Computed values

formula & space group & case & method & result \\
\hline
Ni4Ti3 & R-3 & - & DFT (LDA) & density of states within about 0.4 eV of the Fermi level 0.860 states/eV per atom \\
ScHfIrCu & F-43m & - & r2SCAN+SOC & density of states within about 0.4 eV of the Fermi level 0.586 states/eV per atom \\
NiMg5 & P-62m & neutral Mg monovacancy (V_Mg) (next to 9 Mg and 3 Ni), 36-atom supercell & DFT (LDA) & density of states within about 0.4 eV of the Fermi level 0.474 states/eV per atom \\
NiAs-type TiSe & P63/mmc & Te substituting for Se, 1 in 18 & DFT-PBEsol & density of states within about 0.4 eV of the Fermi level 0.623 states/eV per atom \\
ordered Sr4As0.5P2.5 & I-4 & - & r2SCAN+SOC & density of states within about 0.4 eV of the Fermi level 0.857 states/eV per atom \\
Sn8Cu5Au3 & P-3m1 & - & DFT-r2SCAN & density of states within about 0.4 eV of the Fermi level 0.324 states/eV per atom \\
CrB-type manganese monoboride & - & - & r2SCAN+rVV10 & density of states within about 0.4 eV of the Fermi level 0.348 states/eV per atom; spin polarisation near the Fermi level 8.34 %; largest spin moment on one atom 2.213 μB \\
hexagonal SnTi3 & - & Cd incorporated on the Sn sublattice (Cd_Sn), 1-in-6 replacement & DFT-r2SCAN & density of states within about 0.4 eV of the Fermi level 1.078 states/eV per atom \\
Cu4ZrMg3 & R-3m & - & rev-vdW-DF2 & density of states within about 0.4 eV of the Fermi level 0.439 states/eV per atom \\
AlCo2Mn & Fm-3m & Cu incorporated on the Co sublattice (Cu_Co), 12.5% Cu-doped & mBEEF & density of states within about 0.4 eV of the Fermi level 0.467 states/eV per atom; spin polarisation near the Fermi level 43.28 %; net spin moment of the cell 18.06 μB; largest spin moment on one atom 3.086 μB \\
Ga6Sr & P4/mmm & - & DFT-r2SCAN & density of states within about 0.4 eV of the Fermi level 0.273 states/eV per atom \\
Ir2Ru2La2AsP3 & C2 & - & HISS & density of states within about 0.4 eV of the Fermi level 0.296 states/eV per atom; energy of mixing from LaRuIrAs2 and LaRuIrP2 in the I-4m2 structure -1.845 meV/atom \\